Computed values

compound & space group & case & measured & functional & remark & low-frequency dielectric constant \\
\hline
KLaO$_{2}$ & P6$_{3}$/mmc & - & - & r²SCAN+D3(BJ)-ATM & - & 16.9 \\
MgV2S6 & C2/m & - & - & DFT (r2SCAN) & doubtful & 17.3 \\
chalcopyrite MgGeP$_{2}$ & - & - & - & DFT (PBEsol) & doubtful & 12.1 \\
LuInN$_{2}$ & I4$_{1}$/amd & - & - & DFT (PBEsol) & doubtful & 40.5 \\
Ba2TiPbO6 & Amm2 & - & - & DFT (PBEsol) & doubtful & 34.4 \\
perovskite LaScO$_{3}$ & - & +2.4% [010] uniaxial strain, lateral dimensions fixed & unstrained LaScO3 (Pnma): static permittivity = 30 (298 K) & r²SCAN+D3(BJ)-ATM & - & 32.4 \\
LiAgIn$_{2}$Te$_{4}$ & I-4 & - & - & DFT (PBEsol) & doubtful & 11.8 \\
Si$_{3}$CO$_{8}$ & P1 & - & - & DFT (r2SCAN) & - & 3.9 \\